Calculated properties

Compound	Symmetry	Method	Absorption edge at α = 10 μm⁻¹ [eV]	Optical reflectivity at a wavelength of 589 nm [%]	Real refractive index (589 nm)	k (589 nm)	Real refractive index (193 nm)	k (193 nm)
Au3C6LiNa2	R32, rhombohedral	BEEF-vdW	2.672	17.06	2.407	0.001	1.382	0.609